First-principles data

We ran r²SCAN+rVV10 on LaCaN [P4/nmm, No. 129] and found that its abs. cross section per particle volume (small sphere in water, 400–700 nm) is 25 μm²/μm³ and its abs. cross section per particle volume (small sphere in water, 700–1350 nm) is 17 μm²/μm³.